DFT results

AgZrHf (P4/mmm, #123), (1 1 0) slab, 4.5 Å thick film | DFT (PBEsol) | density of electronic states g(E) within roughly 0.2 eV on either side of the Fermi level 1.337 states/eV per atom
Ni3Fe2Mn (C2/m, #12), (1 0 0) slab, 11.1 Å thick film | DFT (LDA) | density of electronic states g(E) within roughly 0.2 eV on either side of the Fermi level 1.312 states/eV per atom | near-EF spin polarization -51.07 % | maximum atom-resolved spin moment 3.130 Bohr magnetons
Al3Cu4W (P4/mmm, #123), (1 1 0) slab, 9.7 Å thick film | DFT (r2SCAN) (remark: doubtful) | density of electronic states g(E) within roughly 0.2 eV on either side of the Fermi level 0.260 states/eV per atom
SnPt2Y2 (P4/mbm, #127), (1 0 0) slab, 7.6 Å thick film | hybrid DFT (HSE06) | density of electronic states g(E) within roughly 0.2 eV on either side of the Fermi level 0.468 states/eV per atom
NbZr4N4 (I4/m, #87), (1 0 0) slab, 14.1 Å thick film | vdW-DF3-opt1 | density of electronic states g(E) within roughly 0.2 eV on either side of the Fermi level 0.437 states/eV per atom
AgCuAu2Sn2 (Immm), (100) surface, 6.0 Å film | WC (remark: doubtful) | density of electronic states g(E) within roughly 0.2 eV on either side of the Fermi level 0.302 states/eV per atom
LaPdGaAl2, (100) film, about 9 Å thick ({100} on the underlying tetragonal axes), with Tl for the outermost Al | DFT (LDA) | density of electronic states g(E) within roughly 0.2 eV on either side of the Fermi level 0.651 states/eV per atom
Pt4BaSi4, (100) slab, ~13 Å thick, indexed on the ordered crystal's axes, outermost Pt replaced by Cu | HISS+SOC | density of electronic states g(E) within roughly 0.2 eV on either side of the Fermi level 0.164 states/eV per atom
Ga3MnY2 (P6_3/mmc, #194), (10-10) slab, 14.3 Å thick film | DFT (PBEsol) | density of electronic states g(E) within roughly 0.2 eV on either side of the Fermi level 0.708 states/eV per atom | near-EF spin polarization -17.07 % | maximum atom-resolved spin moment 3.032 Bohr magnetons
UPTe (I4/mmm, #139), (1 0 0) slab, 8.0 Å thick film | rVV10 | density of electronic states g(E) within roughly 0.2 eV on either side of the Fermi level 1.240 states/eV per atom | near-EF spin polarization 59.06 % | maximum atom-resolved spin moment 1.520 Bohr magnetons
Y2CuAl3 (Cm) | r²SCAN+SOC | density of electronic states g(E) within roughly 0.2 eV on either side of the Fermi level 0.603 states/eV per atom
Zn2IrGe, (0001) slab, ~8 Å thick, indexed on the ordered crystal's axes, outermost Zn replaced by Cu | DFT (PBEsol) | density of electronic states g(E) within roughly 0.2 eV on either side of the Fermi level 0.479 states/eV per atom
Mg6AuBi2 (P-62m), (10-10) surface, 6.6 Å film | DFT (r2SCAN) (remark: doubtful) | density of electronic states g(E) within roughly 0.2 eV on either side of the Fermi level 0.184 states/eV per atom
Hf2TiGa2 (P4/mbm) | hybrid DFT (HSE06) | density of electronic states g(E) within roughly 0.2 eV on either side of the Fermi level 0.326 states/eV per atom | near-EF spin polarization 22.91 % | maximum atom-resolved spin moment 1.308 Bohr magnetons
Cu3AgRu2 (Amm2, #38), (0 1 0) slab, 3.8 Å thick film | HISS | density of electronic states g(E) within roughly 0.2 eV on either side of the Fermi level 0.281 states/eV per atom
AlB2-type HfB2, (10-11) slab, 19.2 Å thick film | DFT (PBEsol) | density of electronic states g(E) within roughly 0.2 eV on either side of the Fermi level 0.161 states/eV per atom
LaGa6 (P4/nbm), (101) surface, 9.4 Å film | DFT (r2SCAN) | density of electronic states g(E) within roughly 0.2 eV on either side of the Fermi level 0.337 states/eV per atom
Pd7ScGe2, (100) slab, ~8 Å thick, indexed on the ordered crystal's axes, outermost Pd replaced by Pt | DFT (r2SCAN) | density of electronic states g(E) within roughly 0.2 eV on either side of the Fermi level 0.352 states/eV per atom
SnAuMg2 (P4/mmm, #123), (1 1 0) slab, 11.5 Å thick film | hybrid DFT (HSE06) (remark: doubtful) | density of electronic states g(E) within roughly 0.2 eV on either side of the Fermi level 0.339 states/eV per atom
Al4Ag2Ni (I4mm, #107), (1 0 0) slab, 7.1 Å thick film | DFT (r2SCAN) (remark: doubtful: the cells may differ in a second way, such as a distortion that only some of them made, so their differences needn't come from the stated change) | density of electronic states g(E) within roughly 0.2 eV on either side of the Fermi level 0.348 states/eV per atom
V2Fe3Al, (101) film, about 11 Å thick ({310} on the underlying cubic axes), with Cu for the outermost Fe | DFT (PBEsol) | density of electronic states g(E) within roughly 0.2 eV on either side of the Fermi level 0.756 states/eV per atom | near-EF spin polarization 33.46 % | maximum atom-resolved spin moment 0.985 Bohr magnetons
GaAg2PdY4 (R-3m, #166), (10-10) slab, 5.8 Å thick film | DFT (r2SCAN) | density of electronic states g(E) within roughly 0.2 eV on either side of the Fermi level 0.829 states/eV per atom
Zn4Cu4Ca, (101) slab, ~11 Å thick, indexed on the ordered crystal's axes, outermost Cu replaced by Mn | hybrid DFT (HSE06) | density of electronic states g(E) within roughly 0.2 eV on either side of the Fermi level 0.355 states/eV per atom | near-EF spin polarization -3.91 % | maximum atom-resolved spin moment 4.458 Bohr magnetons
CoCuAl5 (R3m), (11-20) surface, 7.0 Å film | vdW-DF-C09 | density of electronic states g(E) within roughly 0.2 eV on either side of the Fermi level 0.566 states/eV per atom | near-EF spin polarization -18.57 % | maximum atom-resolved spin moment 1.219 Bohr magnetons